Computed values

BaTiSi3O9 in P-6c2 by G0W0 with the Bethe-Salpeter equation (from r2SCAN) => computed optical gap by G0W0 and the Bethe-Salpeter equation 4.55 eV, energy of the lowest direct exciton by G0W0 and the Bethe-Salpeter equation 4.59 eV, computed binding energy of the exciton that the optical gap counts 1.66 eV